DFT results

With r²SCAN+rVV10, we obtain for Au₂Cl₆Pu (space group C2/c, #15) a states at Fermi level with spin-orbit coupling of 0.50 per eV per atom.

With r²SCAN, we obtain for Au₂SbY (space group R3m, #160) a states at Fermi level with spin-orbit coupling of 0.18 per eV per atom.

Calculations on HfSb₂Zr₂ (space group P4/mbm, #127) with r²SCAN yield a states at Fermi level with spin-orbit coupling of 0.43 per eV per atom.

Calculations on Pt₃ScTi₂ (space group P2/m, #10) with r²SCAN yield a states at Fermi level with spin-orbit coupling of 0.57 per eV per atom and a cohesive energy with spin-orbit coupling of 5.83 eV/atom.